Formula; Space group; expt.; Theory; E_f [eV/atom]
chromium nitride (CrN); P6_3/mmc; CrN (fcc, Fm-3m): formation enthalpy = -123.5 kJ/mol (298 K); r2SCAN; -0.84
K3GdB2O6; Pnnm; -; r2SCAN; -2.67